Calculated properties

GAM run on GeClBr (C2/m), at 4 GPa finished: CBM effective mass = 0.43 mₑ
r2SCAN run on Na5CuO2Te (P4/mmm) finished: E_f = -1.2 eV per atom